Calculated properties

Compound	Space group	Case	lab value	Method	Calculated largest energy gap near the Fermi level [eV]	Calculated gap between the highest occupied and lowest unoccupied levels [eV]
rhombohedral Sc2InAlO6	R3	-	-	r2SCAN	4.574	4.574
Ru4GeSi3	R3	-	-	r2SCAN+rVV10	0.255	0.255
orthorhombic ordered Mg0.75Zn0.25O	Pmmm	-	-	PBE+D3(BJ)	3.018	3.018
HfZr3O8	Pmm2	-	-	TPSS	4.284	4.284
zinc-blende Si0.5Ge0.5	F-43m	Bi_Ge, 1 in 16	Si0.5Ge0.5 (alloy, amorphous): optical gap = 1.43 eV (film, hydrogenated a-Si,Ge:H, about 50 at.% Ge, magnetron sputtered, Tauc plot)	LDA	0.284	0.000
Cd2HgS2Se	Cm	neutral S vacancy (next to 3 Cd and 1 Hg), 36-atom cell	-	r2SCAN	1.482	1.482
rhombohedral KNbO3	R3m	-	-	HSE06	3.784	3.784
beta-CuI	P63mc	-	CuI (zincblende, F-43m): band gap = 3.1 eV	PBE0	3.585	3.585